Computed values

## rock salt GaN with Li on 8.33% of the cation sites and Ta on 8.33% of the cation sites, stress-free, one quasi-random Ga40Li4Ta4N48 cell
r2SCAN+rVV10 results
effective coordination number of N: 5.8
mean bond length of N: 2.108 Å

## Sr-Ti co-doped wurtzite GaN with 25% Sr and 25% Ti on the cation sites, stress-free, one quasi-random Ga24Sr12Ti12N48 cell
r2SCAN+rVV10 results
effective coordination number of N: 3.0
mean bond length of N: 1.954 Å